Crystal; Symmetry; Case; Method; Remark; Result
a-In–Ga–Zn–O with cation ratio In:Ga:Zn = 5:1:6; -; "O atom (bonded to 1 In and 3 Zn; 3.07 Å from the defect) (the higher in shift of 2 such) at an O vacancy (charge 0; the missing O was bonded to 4 Zn; nearest metals Zn at 1.5 Å, Zn at 1.6 Å, Zn at 1.7 Å, Zn at 2.9 Å and Zn at 3.2 Å)"; DFT (r2SCAN); "not checked against measurements; a learned potential made the glass; with the core hole its sign may differ"; "initial-state O 1s binding-energy shift (relative to its element's mean in the defect-free film) 0.22 eV; initial-state O 1s binding-energy shift (relative to the same atom without the defect) 0.00 eV"
α-GaN; -; vacant Ga site next to Mg incorporated on the Ga sublattice (VGa–MgGa), spin magnetic moments of 2 and 3 μB in charge states 0 and -1, respectively, metastable in charge state 0; DFT (r2SCAN); "may be a broken-symmetry spin state; the spin is unsure"; "mass-weighted displacement ΔQ between the charge states (0/-1) 1.23 amu^½ Å; largest displacement of an atom between the charge states (0/-1) 0.08 Å"
surface-bound CH3CH2CH2CH on aluminum-terminated Ni2Al3(10-11); -; -; rev-vdW-DF2; -; "net Bader charge on the adsorbate -1.33 e; work function change on adsorption (one adsorbate per 1.21 nm²) 0.08 eV; highest harmonic wavenumber of the adsorbate 3004 cm-1"
wurtzite GaN with 25% Mg and 8.33% W on the cation sublattice; -; zero stress, one Ga32Mg12W4N48 SQS supercell, coherent switching path through the planar layered-hexagonal structure; r2SCAN+rVV10; "this method missed its lab check; real films switch at far lower fields"; "intrinsic coercive field from the path's steepest slope (forward) 27.8 MV/cm; intrinsic coercive field from the path's steepest slope (backward) 25.0 MV/cm"
otherwise H-covered Si(111); -; band of the antisymmetric Si-H stretch of SiH3 bonded to Si (4 modes per cell) at the reacting site after the step Si2H6(g) → SiH3* + SiH3* (at two neighbouring top atoms (bare Si and bare Si)), 1.2 nm² cell; r2SCAN+rVV10; the product may have lower forms; "harmonic wavenumber (intensity-weighted mean) 2212 cm-1; anharmonic wavenumber (Morse estimate) 2135 cm-1; harmonic wavenumber with D in place of H 1598 cm-1"
Zn(C2H5)2 adsorbed on Rh(111) precovered with 1.9 acac per nm²; -; 1.57 nm² cell, acac: acetylacetonate; rev-vdW-DF2; "an adsorbed state may be short-lived; only a state on top of the layer, and a chemisorbed one may have been missed; it may split as it lands"; "longest Zn-C bond length within the adsorbate 1.96 Å; longest C-C bond length within the adsorbate 1.54 Å"
porous carbon-doped oxide (SiCOH) with a methyl-to-silicon ratio of 2:3 (Si27C18O45H54 supercell); -; reaction Si-CH3 + CH3OH → Si-OCH3 + CH4 of one molecule with one Si-CH3 bond, reactant state with the molecule at one bond selected as typical: 1.83 Å long, 3 O and 1 C on the attacked Si, 3 H and 1 Si on the outgoing C, whose other bonds lie at 110°, 110° and 112° to it; r2SCAN+rVV10; the glass is a bond-switching model; "distance from the attacked Si to the leaving C 1.83 Å; distance from the attacked Si to the molecule's O 7.47 Å; distance from the molecule's O to the transferred H 0.97 Å; distance from the leaving C to the transferred H 6.65 Å"
one B atom on suspended single-layer 1H-MoS2 with one upper-face S replaced by O; -; -; rev-vdW-DF2 on r2SCAN+rVV10 geometries; "barely checked against measurements; a lower state that displaces an atom of the sheet isn't counted"; "binding energy (at its deepest site, against the free atom, positive if bound) 2.91 eV; energy relative to an adatom on the pristine sheet (at its deepest site) -0.23 eV"
adsorbate-free TiN(100); -; "etch step *NH2 + *NH → *N + NH3(g) (NH3 forming from NH2 and a neighbouring NH; once the site has reacted with 3 HCl), in-plane supercell area: 1.16 nm2"; RPBE//r2SCAN+rVV10; "not checked against measurements; its electronic state is in doubt; the initial surface may have a lower form; the reference surface relaxed to a lower form"; reaction energy (to the adsorbed products, before desorption) -1.18 eV
SiO2 on (1-100) 4H-SiC; -; "O atom (bonded to 1 C at 1.45 Å and 1 Si at 1.63 Å with an angle of 118°; 2.6 Å from the defect's centre; 1.0 Å into the amorphous SiO2 from the interface) at a Si dangling bond (backed by three C) (charge -1; 0.2 Å into the 4H-SiC from the interface) in a stack"; r2SCAN ΔSCF on HSE06 geometries; "atoms' shifts narrowly missed their lab check; one small model of the interface"; core-level O 1s binding-energy shift (relative to the same atom without the defect) -1.18 eV
amorphous In3GaZn2O8 with an amorphous HfO2 overlayer; -; "O atom (bonded to 3 Hf at 2.04 to 2.12 Å; 1.3 Å from the defect's centre; 5.4 Å into the amorphous HfO2 from the interface) at an O vacancy (charge +2; 5.5 Å into the amorphous HfO2 from the interface) in a stack"; r2SCAN ΔSCF on HSE06 geometries; "atoms' shifts narrowly missed their lab check; one small model of the interface; includes a wider rearrangement of the stack; atoms move off their sites"; core-level O 1s binding-energy shift (relative to the mean line inside the amorphous HfO2 without the defect) 0.29 eV
4H-SiC(11-20), clean before adsorbing 7.5 Br nm⁻²; -; in-plane supercell area: 1.07 nm2; rev-vdW-DF2//r2SCAN+rVV10; r2SCAN+rVV10 missed its lab check on level shifts; shift of the vacuum level from the unmodified surface (against the potential deep in the slab) 0.33 eV
amorphous Al2O3 with 7.2 OH groups/nm²; -; "C atom (in a molecule with no bond to the surface; bonded to 3 H and C) of intact adsorbed Pt(MeCp)Me3, coverage = 0.90/nm2"; r2SCAN on r2SCAN+rVV10 geometries; "one small patch, and a learned potential made the glass; the surface is metastable, as it has a lower form"; "Bader charge of C (ground state) -0.06 e; Bader charge of C (with the core hole, counting its charge) -1.15 e; adsorbate's gain of Bader electrons with the core hole (which overstates the charge transfer) 0.06"
amorphous silicon oxycarbide with 9% C and no H (modelled as Si42C10O64); -; reaction Si-O + CH3OH → Si-OCH3 + H-O of one molecule with one Si-O bond, at one 1.68 Å bond picked for a low product, with the attacked Si bonded to 3 O and 1 C, and the leaving O to 2 Si at an angle of 125° to the bond; PBE0-D3(BJ) on r2SCAN+rVV10 geometries; the glass is a bond-switching model; "computed gap of the cell at Γ (before the molecule comes) 7.16 eV; computed gap of the cell at Γ (with the molecule beside it, before it reacts) 7.28 eV; computed gap of the cell at Γ (at the transition state) 7.27 eV; computed gap of the cell at Γ (in the product) 7.42 eV"
Au_2 adsorbed on the (2×1) O/Mo(110) surface with 0.50 ML O in triply coordinated sites; -; most favorable adsorption geometry found, cluster unreacted with the surface; RPBE; the same calculation in r2SCAN+rVV10 missed its lab check; "binding energy per atom against isolated adatoms (positive if bound) 0.05 eV; energy to detach one atom as an isolated adatom 0.10 eV; energy per atom relative to the bulk metal 0.18 eV; binding energy per atom against free atoms (positive if bound) 2.27 eV"
HfN; No. 225; free-standing 0.48 nm thick (110) film, 3-layer slab; DFT (r2SCAN); magnetic here, unlike the bulk, perhaps spuriously; density of states at the Fermi level 0.469 states/(eV atom)
amorphous SiO2 with 4.1 OH/nm²; -; "reaction O-H* + O-PCl2* → (O)2PCl* + HCl (later ligand exchange; following O-H* + PCl3 → O-PCl2* + HCl; the grafted P is bonded to one O of the surface), 1.45 nm² simulation cell"; transition-state theory on ωB97M-V//r2SCAN+rVV10 with a CCSD(T) cluster correction; "r2SCAN+rVV10 missed its lab check on barriers; one patch of a glass that a learned potential made"; "log10 of the rate constant of crossing the barrier in s⁻¹ (100 °C) -7.3; log10 of the rate constant of crossing the barrier in s⁻¹ (200 °C) -3.2; log10 of the rate constant of crossing the barrier in s⁻¹ (300 °C) -0.5; log10 of the rate constant of crossing the barrier in s⁻¹ (400 °C) 1.3"
gas-phase dissociation Te(NH2)(NHtBu)⁻ → Te(NHtBu) + NH2⁻; -; -; ωB97M-V//ωB97X-D3(BJ); not checked against measurements; dissociation energy at 0 K 1.80 eV
CuI; No. 216; pure shear stress on the (111) plane in the [11-2] direction; DFT (r2SCAN); -; "strain normal to the plane (at 42% shear strain) -2.6 %; strain normal to the plane (at 45.5% shear strain) -2.9 %; strain normal to the plane (at 46.4% shear strain) -2.9 %; strain normal to the plane (at 47.2% shear strain) -2.8 %; strain normal to the plane (at 48.1% shear strain) -2.6 %"
gaseous GaMe(Me-amd); -; name: (N,N'-dimethylacetamidinato)(methyl)gallium; binary-encounter-Bethe (BEB) theory on G0W0 levels//ωB97X-D3(BJ); not checked against measurements; "total electron-impact ionization cross section at 50 eV 21.4 Å²; total electron-impact ionization cross section at 70 eV 22.6 Å²; total electron-impact ionization cross section at 100 eV 21.9 Å²; total electron-impact ionization cross section at 200 eV 17.6 Å²; total electron-impact ionization cross section at 500 eV 10.6 Å²; total electron-impact ionization cross section at 1000 eV 6.51 Å²"
glassy Zr2Al2O7; -; reaction Al-O + H2 → Al-H + H-O of one molecule with one Al-O bond, at one 1.86 Å bond picked for a low transition state, with the attacked Al bonded to 5 O, and the leaving O to 2 Al and 2 Zr at angles of 90°, 132° and 140° to the bond, at the transition state; r2SCAN+rVV10; a learned potential made the glass; "Bader charge of the attacked Al 2.50 e; Bader charge of the leaving O -1.39 e; Bader charge of the molecule's attacking H -0.32 e; Bader charge of the transferred H 0.22 e"
MgZn3Se4; P-43m; Be on Mg's site, an ordered alloy; DD-RSH-CAM; -; "distance from the Be atom to its nearest neighbour, Se (charge +2) 2.17 Å; displacement of the Be atom from the lattice site (charge +2) 0.34 Å"
the gas-phase dissociative electron attachment e⁻ + Ni(MeCp)F → Ni(MeCp)⁻ + F; -; -; CCSD(T)//ωB97X-D3(BJ); "not checked against measurements; a ground state's spin is unsure"; thermochemical threshold energy at 0 K 4.55 eV
CoSi2; No. 225; randomly placed Sn atoms on Si sites, 5.8 defects per 100 lattice sites, i.e. 9% of the Si sublattice, static lattice, directionally averaged; r2SCAN + Kubo-Greenwood on PBEsol geometries; the extrapolation to zero broadening is over 20% unsure; "residual resistivity 8.5 μΩ cm; residual resistivity per defect concentration 1.5 μΩ cm per % of sites"
O vacancy near the a-Al2O3/SnO(001) interface; -; 2.8 Å into the SnO from interface 2, at a site bonded to 4 Sn, Fermi level at the VBM of SnO, against O2 molecules; HSE06+D3(BJ); "one site in one model; not converged with the cell's size; not checked against measurements"; formation energy (charge +2) 4.29 eV
monoclinic HfO2; No. 14; Nb incorporated on the Hf sublattice next to Al incorporated on the Hf sublattice (NbHf–AlHf), q = 0; DFT (r2SCAN); such values missed their lab check, which had only other elements; "initial-state Hf 4f binding-energy shift from the perfect crystal (one atom 3.1 Å from the defect's centre) 0.25 eV; initial-state Hf 4f binding-energy shift from the perfect crystal (one atom 4.3 Å from the defect's centre) -0.13 eV"
gaseous SnCl2(OtBu); -; name: (tert-butoxo)dichlorotin; G0W0@ωB97X-D3(BJ)//ωB97X-D3(BJ); not checked against measurements; binding energy of occupied level 25 (counted from the highest, with levels of like energy grouped) 30.4 eV
1L-NbOCl2 in the NbOI2-type phase; -; at +4% strain along the halogen-bridged axis with the other axis held, uniform polarization reversal at fixed lattice; HSE06 on r2SCAN+rVV10 geometries; "not checked against measurements; not at this method's own saddle"; switching barrier 36.52 meV per 8-atom cell
single Cl adatom on clean InAs(110); -; -; transition-state theory on r2SCAN+rVV10; this method missed its lab check on barriers; "rate per path of hopping in the second easiest direction (25 °C) 0.00042 s⁻¹; rate per path of hopping in the second easiest direction (100 °C) 0.66 s⁻¹; rate per path of hopping in the second easiest direction (250 °C) 2900 s⁻¹; rate per path of hopping in the second easiest direction (400 °C) 300000 s⁻¹"
SiCl3I adsorbed on Si/Ti-terminated Ti5Si3(0001); -; -; detailed balance with unit sticking on rev-vdW-DF2; "this method missed its lab check on binding energies; the program warned about an electronic state"; "log10 of the desorption rate constant in s⁻¹ (200 °C) -10.2; log10 of the desorption rate constant in s⁻¹ (300 °C) -5.5; log10 of the desorption rate constant in s⁻¹ (400 °C) -2.3"
amorphous In-Ga oxide (In:Ga = 2:1); -; metal atom (of those within 4 Å) whose 1s level changes most at an O vacancy (charge +2); r2SCAN ΔSCF; "not checked against measurements; a learned potential made the glass; without the cell's charged background, about 0.2 eV higher per unit of positive charge; some sites aren't minima in HSE06; some sites include a lasting rearrangement of the glass"; "core-level Ga 2p binding-energy shift (relative to its element's mean in the defect-free film, mean over 14 sites where that is Ga) 0.25 eV; core-level Ga 2p binding-energy shift (relative to its element's mean in the defect-free film, lowest of 14 sites where that is Ga) -0.19 eV; core-level Ga 2p binding-energy shift (relative to its element's mean in the defect-free film, highest of 14 sites where that is Ga) 0.63 eV"
the aqueous cleavage of the Si-O bond of Si(OSiH3)3-OH (a cluster model of SiO2) by water (helped by HF); -; 3 further explicit waters, etchant at 1 mol/L, associative path; PBE0-D3(BJ)/SMD//B3LYP-D4; this method missed its lab check; "Gibbs energy barrier at 25 °C (largest rise from the reactants or any minimum reached first) 82.7 kJ/mol; log10 of the Eyring rate per bond in s⁻¹ (25 °C, 1 mol/L of etchant) -1.7"